Calculated properties

diamond-cubic Ge in Fd-3m, cubic, substitutional Li, charge -3, Li relaxed off the site, like an interstitial beside a vacancy by hybrid DFT (HSE06) (remark: rough, as its electronic state depends on the k-points; rough, as an atom is too loosely held to be harmonic) → Li–Ge bond-stretching force constant k (3 closest Ge among the neighbours of Li and of its original site) 2.7 eV/Å², k_stretch(Li–Ge) for the 4th–6th closest Ge to Li among those adjacent to it or to its initial site 1.5 eV/Å², k_stretch(Li–Ge) for the 7th–8th closest Ge to Li among those adjacent to it or to its initial site 0.4 eV/Å², Li–Ge bond-stretching force constant (9th closest Ge atom among the neighbours of Li and of its original site) 0.2 eV/Å², k_stretch(Li–Ge) for the 10th–12th closest Ge to Li among those adjacent to it or to its initial site 0.0 eV/Å²